First-principles data

In4Ga3AlSb8 in Cm, neutral In_Ga (site 3 of 3), relative to the pure elements, supercell of 32 atoms by LDA (remark: doubtful: it includes the strain energy of another functional's geometry) → formation enthalpy -0.1 eV
Fe3SnC in Pm-3m, In_Sn, 1 of 8 replaced by HISS (remark: doubtful: the cells may be in different spin or electronic states, so their differences needn't come from the stated change) → DOS within ~0.4 eV of E_F 0.236 states/eV per atom
CaNbO3 in R3c, (11-20) slab, slab thickness = 5.6 Å by PBEsol → vacuum work function 2.8 eV
KLiCrO4 in I-4, (100) slab, slab thickness = 5.5 Å by HSE12s → theoretical minimum vertical band gap 4.951 eV
ZrInSn in Cmcm, (001) surface, 4.2 Å film by v2-sregTM (remark: doubtful) → DOS within ~0.2 eV of E_F 0.412 states/eV per atom
Rb2AgCoCl6 in P-3m1, (10-10) slab, slab thickness = 5.9 Å by PET-OMat-S (machine-learned potential) → surface formation energy 0.1 J/m^2
Cs2MnCl6 in Fm-3m, (110) slab, slab thickness = 3.6 Å by HSE06 → surface formation energy 0.1 J/m^2
Hf4TaSe10 in P-3m1 by MGGAC → DOS within ~0.4 eV of E_F 0.194 states/eV per atom